Computed values

When initially clean amorphous HfO2 after adsorption of 15.1 HCl/nm² (1.20 nm² cell) is calculated with r2SCAN+rVV10 (remark: a rebuilt layer, which a real surface needn't reach; from a provisional projection; one patch of a glass that a learned potential made), the baseline mean ICOHP per surviving Hf–O back bond, prior to modification, surface Hf that goes on to bond 1 added Cl is -5.26 eV and the mean ICOHP of the intact Hf–O back bonds after modification, for surface Hf bonded to 1 added Cl is -4.85 eV.